Simulation summary

We ran r²SCAN+rVV10 on a free-standing (001) film of 2 cation layers cut from antipolar orthorhombic (Pbca) HfO2 (indexed on a 10.0 × 5.2 × 5.0 Å cell, bare) (remark: not checked against measurements; the film left that phase as it relaxed, and what it became depends on the search) and found that its excess stress per surface in the direction of the 5.21 Å cell edge (positive values tensile) is 1.35 N/m, its surface excess stress per side of the slab, at right angles to the 5.21 Å cell axis (negative if compressive) is 0.43 N/m and its magnitude of the shear component of the excess stress per face along the 5.21 Å axis is 5.03 N/m.